Simulation summary

Within ωB97M-V/SMD//B3LYP-D4 with no outer waters and a literature proton hydration energy, the complexation of [TaCl(OH)4(H2O)] by Cl⁻ in water that consumes H⁺ and yields [TaCl2(OH)3(H2O)] plus H2O (remark: not checked against measurements, and ωB97M-V/SMD's mean absolute error on binding constants is 8.1 log units) is found to have a decadic logarithm of K_eq at 25 °C of 2.3 and a standard reaction free energy ΔG° at 25 °C of -13.1 kJ/mol.
the aqueous ligand exchange reaction [WO4]²⁻ + H2O2 → [WO3(O2)]²⁻ + H2O (ligand, in any protonation state: peroxide) was studied in ωB97M-V/SMD//B3LYP-D4 with 12 explicit outer waters plus a DLPNO-CCSD(T) correction found without them (remark: not checked against measurements, and ωB97M-V/SMD's mean absolute error on binding constants is 1.8 log units), where its decadic logarithm of K_eq at 25 °C equals 2.9.
Within r²SCAN-D4/SMD//B3LYP-D4 with 12 explicit outer waters, the aqueous ligand exchange reaction [TiOF2(OH)2]²⁻ + HF → [TiOF3(OH)]²⁻ + H2O (remark: not checked against measurements, and ωB97M-V/SMD's mean absolute error on binding constants is 1.8 log units) is found to have a decadic logarithm of K_eq at 25 °C of 5.9.
the ligand-exchange reaction [VO2(H2O)4]⁺ + C6H6O2 → [VO(C6H5O2)(OH)(H2O)2]⁺ + 2 H2O in aqueous solution (ligand, in any protonation state: catecholate) was studied in PBE0-D3(BJ)/SMD//B3LYP-D4 with no outer waters (remark: not checked against measurements, and ωB97M-V/SMD's mean absolute error on binding constants is 8.1 log units), where its decadic logarithm of K_eq at 25 °C equals 2.7.
Within ωB97M-V/SMD//B3LYP-D4 with no outer waters, the formation of [MoO2(H3SiO4)2(H2O)2] and H2O from [MoO2(H3SiO4)(OH)(H2O)2] and H4SiO4 in aqueous solution (ligand, in any protonation state: silicate) (remark: not checked against measurements, and ωB97M-V/SMD's mean absolute error on binding constants is 8.1 log units) is found to have a decadic logarithm of K_eq at 25 °C of -0.3 and a standard reaction free energy ΔG° at 25 °C of 1.9 kJ/mol.
Within r²SCAN-D4/SMD//B3LYP-D4 with no outer waters, the aqueous equilibrium [SnF2(OH)2(H2O)2] + HF ⇌ [SnF3(OH)(H2O)2] + H2O (remark: not checked against measurements, and ωB97M-V/SMD's mean absolute error on binding constants is 8.1 log units) is found to have a decadic logarithm of K_eq at 25 °C of 6.5.
Within ωB97M-V/C-PCM//B3LYP-D4 with no outer waters, VOF2(HF)(H2O)2+ + HF = VOF2(HF)2(H2O)+ + H2O (aqueous) (remark: not checked against measurements, and ωB97M-V/SMD's mean absolute error on binding constants is 8.1 log units) is found to have a decadic logarithm of K_eq at 25 °C of -11.0.
Within DLPNO-CCSD(T)/CBS//B3LYP-D4 plus ωB97M-V/SMD solvation with no outer waters, the aqueous ligand exchange reaction [MoO4]²⁻ + H2O2 → [MoO3(O2)]²⁻ + H2O (ligand, in any protonation state: peroxide) (remark: not checked against measurements, and ωB97M-V/SMD's mean absolute error on binding constants is 8.1 log units) is found to have a decadic logarithm of K_eq at 25 °C of 3.8.